{"formula": "one Re atom on free-standing monolayer 1H-MoTe2 with one Mo vacancy", "xc": "rev-vdW-DF2 on r2SCAN+rVV10 geometries", "remark": "the same calculation in r2SCAN+rVV10 missed its lab check", "−ΔE_ads at the most stable site, relative to the free atom [eV]": 10.34, "ΔETS for atom permeation, referenced to the gas-phase atom [eV]": -4.42, "ΔE at the most stable site, relative to an adatom on the defect-free sheet [eV]": -8.81, "energy relative to an adatom on the pristine sheet at the transition state for passing through [eV]": -2.89}
{"formula": "silicon-rich hydrogenated amorphous silicon nitride (SiN:H) with 13% H (modelled as Si52N56H16)", "case": "reaction Si-H + HCl → Si-Cl + H2 of one molecule with one Si-H bond, at one 1.48 Å bond picked as typical, with the attacked Si bonded to 1 H and 3 N, and the leaving H to 1 Si", "xc": "rev-vdW-DF2 on r2SCAN+rVV10 geometries", "remark": "barely checked against measurements; the glass is a bond-switching model; probably about 0.2 eV too low, to judge by coupled cluster on molecules", "barrier height ΔE‡ relative to the infinitely separated molecule and glass [eV]": 1.22, "activation barrier ΔE‡ referenced to the molecule's most stable precursor state at the bond [eV]": 1.65}
{"formula": "dissociation of adsorbed ZnF into adsorbed Zn and F on Pt(111)", "xc": "rev-vdW-DF2", "remark": "this method puts whole depositions too far uphill", "reaction energy at infinite separation of the adsorbed species [eV]": 1.16}
{"formula": "hydroxylated α-Al2O3(0001) surface with 5.1 terminal and 5.1 bridging OH groups per nm²", "case": "N atom (in C6H8N, which has no bond to the surface; bonded to 3 H and C; donating 3 H bonds to O) of reacted aniline (turned into C6H8N (with H from the slab, with no bond to the surface)), adsorbate coverage of 0.73 per nm²", "xc": "PBEsol ΔSCF on r2SCAN+rVV10 geometries", "remark": "not checked against measurements; other products may be lower", "N 1s CLS vs. N bonded to 2 H and C in gaseous benzenamine [eV]": 1.38}
{"formula": "AlSb", "sg": "F-43m", "case": "interstitial Li", "xc": "DD-RSH-CAM", "remark": "a lower state may be missing; this method missed its lab check", "highest thermodynamically stable charge state [e]": 1, "lowest stable charge state q [e]": 0.00}
{"formula": "the aqueous cleavage of the Si-C bond of Si(OH)2F-CH2SiH3 (a cluster model of SiC or SiCO) by water (helped by ethylenediamine)", "case": "3 further explicit waters, etchant at 1 mol/L, an alternative to the lowest path found, associative path", "xc": "ωB97M-V/C-PCM//B3LYP-D4", "remark": "this method missed its lab check", "effective activation Gibbs energy at 25 °C (maximum rise above the lowest preceding minimum, reactants included) [kJ/mol]": 122.8}
{"formula": "an O vacancy near the interface of amorphous Al2O3 on β-Ga2O3(-201)", "case": "3.1 Å into the amorphous Al2O3 from interface 1, at a site bonded to 3 Al, Fermi level at the VBM of β-Ga2O3, against O2 molecules", "xc": "r2SCAN meta-GGA", "remark": "one site in one model; not checked against measurements", "formation energy of the defect with charge q = +1 [eV]": 3.54, "formation energy of the defect with charge q = 0 [eV]": 7.02}
{"formula": "Ti3AlC(001)/m-HfO2(001)/Ti3AlC(001) stack", "case": "O atom (bonded to 3 Hf at 2.01 to 2.22 Å; 2.9 Å from the defect's centre; 4.8 Å into the monoclinic HfO2(001) from the electrode's outer plane) at Cl on O's site (2.2 Å into the monoclinic HfO2(001) from the electrode's outer plane) in a stack", "xc": "PBEsol ΔSCF on r2SCAN geometries", "remark": "atoms' shifts narrowly missed their lab check; one small model of the interface; the stack's own moments are left out; the shift's zero is unsure by a few tenths of an eV", "BE(O 1s) − mean BE(O 1s in defect-free monoclinic HfO2(001), 3–5.5 Å from the metal) [eV]": -0.31, "initial-state part of the O 1s XPS chemical shift, measured from the mean line position 3–5.5 Å away from the metal in (001)-oriented monoclinic HfO2 with the defect absent [eV]": -0.29, "final-state term of ΔEB(O 1s) relative to the mean EB at 3–5.5 Å from the metal in defect-free monoclinic HfO2(001) [eV]": -0.02}
{"formula": "GeSe2 glass", "case": "one CO2 molecule, guest at the saddle point, in the migration bottleneck of one glass model, centred 2.13 Å from the nearest atom before gas insertion, tightest contact O to Se 2.97 Å", "xc": "r2SCAN+rVV10", "remark": "a learned potential made the glass", "net Bader charge on the molecule [e]": -0.08, "max. bond length (molecule) [Å]": 1.170, "largest single-atom displacement of the glass network [Å]": 1.21, "distortion energy of the glass matrix [eV]": 0.48}
{"formula": "α-cristobalite SiO2(101) with a single-silanol density of 4.9 nm⁻²", "case": "reaction O-Mg(C5H5)* + N2H4 → O-Mg(NHNH2)* + CpH (co-reactant's ligand exchange; following O-H* + MgCp2 → O-Mg(C5H5)* + CpH; the grafted Mg is bonded to one O and one OH of the surface), simulation cell of area 1.63 nm²", "xc": "transition-state theory on RPBE//r2SCAN+rVV10", "remark": "r2SCAN+rVV10 missed its lab check on barriers; a lower path may exist", "log10 of the barrier-crossing rate in s⁻¹ per vacant site from the gas phase at 200 °C and 1 Torr": -3.1, "log10 of the barrier-crossing rate in s⁻¹ per vacant site from the gas phase at 300 °C and 1 Torr": -2.4, "log10 of the barrier-crossing rate in s⁻¹ per vacant site from the gas phase at 400 °C and 1 Torr": -1.8, "decadic logarithm of the unimolecular rate constant (s⁻¹) for reaction of the adsorbed complex at 100 °C": 3.7, "decadic logarithm of the unimolecular rate constant (s⁻¹) for reaction of the adsorbed complex at 200 °C": 5.5, "decadic logarithm of the unimolecular rate constant (s⁻¹) for reaction of the adsorbed complex at 300 °C": 6.7}
{"formula": "amorphous InGaZnO4 capped with amorphous HfO2", "case": "O atom (bonded to 3 Hf at 2.00 to 2.21 Å; 1.8 Å from the defect's centre; 1.8 Å into the amorphous HfO2 from the interface) at an O vacancy (charge +2; 1.8 Å into the amorphous HfO2 from the interface) in a stack", "xc": "HSE06 ΔSCF", "remark": "atoms' shifts narrowly missed their lab check; one small model of the interface", "O 1s chemical shift from the average binding energy in the bulk-like region of the amorphous HfO2 in the absence of the defect [eV]": 1.07}
{"formula": "oxygen vacancy (V_O) close to the interface between amorphous La2O3 and amorphous SiO2", "case": "2-coordinated site (all Si) in amorphous SiO2, 1.6 Å away from interface 1", "xc": "HSE06 hybrid DFT", "remark": "one site in one model; the defect moves or rebonds away from this site; not converged with the cell's size; this method missed its lab check", "+2/0 trap level above the valence band edge of amorphous La2O3 [eV]": 2.52, "trap level (+2/0) below EC of a-La2O3 [eV]": 2.20, "+2/0 trap level above the valence band edge of amorphous SiO2 [eV]": 4.56, "trap level (+2/0) below EC of a-SiO2 [eV]": 2.92}
{"formula": "a single F adatom on bare GaAs(110)", "xc": "transition-state theory on rev-vdW-DF2 with r2SCAN+rVV10's prefactor", "remark": "the same calculation in r2SCAN+rVV10 missed its lab check on barriers", "hopping rate per path in the second easiest direction at 25 °C [s⁻¹]": 1e-10, "hopping rate per path in the second easiest direction at 100 °C [s⁻¹]": 4.1e-06, "hopping rate per path in the second easiest direction at 250 °C [s⁻¹]": 0.73, "hopping rate per path in the second easiest direction at 400 °C [s⁻¹]": 600}
{"formula": "cubic carbon", "sg": "Fd-3m", "case": "complex formed by S on a lattice site and a native C interstitial, charge +1, spin 1/2, about C1 symmetry, nucleus: C with 3 C at 1.33 to 1.44 Å, part of the defect and with the most spin", "xc": "HSE06 hybrid DFT", "isotropic HFCC for ¹³C [MHz]": 89.6, "dipolar ¹³C hyperfine coupling constant T (A∥ = a_iso + 2T) [MHz]": 78.9, "net spin within the atom's Voronoi cell [electrons]": 0.657, "s-orbital spin population in the atom's PAW sphere [electrons]": 0.027, "p-projected spin magnetization within the atom's PAW sphere [electrons]": 0.426}
{"formula": "gaseous CH2OMe", "case": "name: methoxymethyl radical", "xc": "G0W0@ωB97X-D3(BJ)//ωB97X-D3(BJ)", "remark": "not checked against measurements", "ionisation energy of occupied level 13, counted from the highest, degenerate levels grouped [eV]": 32.8}
{"formula": "loss of one Br atom from adsorbed AlBr2 to the W(110) surface, leaving AlBr* and Br*", "xc": "rev-vdW-DF2", "remark": "this method missed its lab check; a bond is so stretched that an adsorbate may be little more than its pieces", "Ea from the adsorbed reactant [eV]": 0.01}
{"formula": "cubic Zn7MgSe8", "sg": "F-43m", "case": "B replacing Mg, chemically ordered alloy", "xc": "HSE06 + a hydrogenic model with r2SCAN's band mass", "remark": "the host's gap may be too narrow; this method missed its lab check", "donor level (+/0) above Ev [eV]": 2.47, "donor level (+/0) below Ec [eV]": 0.02}
{"formula": "non-crystalline Ga-Zn oxide of metal composition Ga:Zn = 1:5", "case": "Zn atom (bonded to 4 O; 2.83 Å from the defect) at interstitial H (charge -1; as a hydroxyl; nearest metals Zn at 2.4 Å, Zn at 2.5 Å, Zn at 2.6 Å, Zn at 2.6 Å and Zn at 2.8 Å)", "xc": "HSE06 on r2SCAN geometries", "remark": "such values missed their lab check; a learned potential made the glass; it may ionize in a larger cell; metals trap two of the electrons, and in HSE06 such forms are almost never as stable as charge +1; includes a lasting rearrangement of the glass", "⁶⁷Zn C_Q [MHz]": -28.3}
{"formula": "non-crystalline In-Ga oxide of metal composition In:Ga = 2:1", "case": "O atom (bonded to 3 In and 1 Ga; 3.77 Å from the defect) at an O vacancy (charge 0; the missing O was bonded to 3 In and 1 Ga; nearest metals In at 2.0 Å, In at 2.1 Å, In at 2.1 Å, Ga at 2.3 Å and Ga at 4.0 Å)", "xc": "r2SCAN meta-GGA", "remark": "not checked against measurements; a learned potential made the glass; it may ionize in a larger cell; with the core hole its sign may differ", "initial-state oxygen 1s core-electron binding energy minus its mean value in the film without defects [eV]": -0.12, "initial-state O 1s core-level shift (CLS) from the same atom's binding energy in the pristine structure [eV]": -0.11}
{"formula": "orthorhombic titanium disilicide", "sg": "Cmcm", "case": "Au interstitial", "xc": "r2SCAN meta-GGA", "remark": "not checked against measurements", "solution energy of Au relative to bulk Au [eV]": 3.96}
{"formula": "H interstitial near the interface of SiO2 and Si0.5Ge0.5(001) strained to Si", "case": "host a-SiO2, depth from interface 2: 1.1 Å, bonded neighbors: 2 Si at q = +1, 1 Si at q = -1", "xc": "HSE06 hybrid DFT", "remark": "one site in one model; its rebonding leaves an atom further out short of a bond; its depth differs with its charge; this method missed its lab check", "effective correlation energy U (negative for negative-U behavior), charge state 0 [eV]": 0.10}
{"formula": "hydroxylated anatase TiO2(001) surface (4.7 terminal OH/nm²)", "case": "C atom (in C6H18N3O3Ti; bonded to 2 H, N and O) of the adsorbed product of the step O-Ti(NMe2)3* + O3 → O-Ti(NMe2)2(NMeCH2-OOOH)* (earlier: Ti(NMe2)4 binds at O-H and loses NMe2 as HNMe2), adsorbate coverage of 0.78 per nm²", "xc": "HSE06 ΔSCF on r2SCAN+rVV10 geometries", "remark": "its lab check passed, but had no case like this; the real surface's full reconstruction is left out; the product may have lower forms", "C 1s core ionization energy (relative to the vacuum level of the surface with no adsorbate, calibrated using one experimental peak) [eV]": 292.26}
{"formula": "tetragonal elemental tantalum", "sg": "P42/mnm", "case": "interstitial S diffusion, fastest direction: [001]", "xc": "PBEsol + harmonic transition-state theory on rescaled r2SCAN geometries and vibrations", "remark": "not checked against measurements", "base-10 logarithm of the diffusivity D (m²/s) at 100 °C": -20.2, "base-10 logarithm of the diffusivity D (m²/s) at 400 °C": -14.0, "base-10 logarithm of the diffusivity D (m²/s) at 800 °C": -11.1, "apparent activation energy of the diffusion coefficient at 400 °C [eV]": 1.02, "log₁₀[D₀/(m² s⁻¹)] at 400 °C": -6.4}
{"formula": "loss of H⁺ and H2O from [Co(C3H4N2)2(H2O)4]²⁺ to give [Co(C3H4N2)2(OH)(H2O)2]⁺ in aqueous solution", "case": "ligand, in any protonation state: imidazole", "xc": "PBE0-D3(BJ)/SMD//B3LYP-D4 with no outer waters and a literature proton hydration energy", "remark": "the same calculation in ωB97M-V/SMD missed its lab check; the method's mean absolute error on like measurements is 4.1 log units", "acidity constant pK_a at 25 °C": 11.2}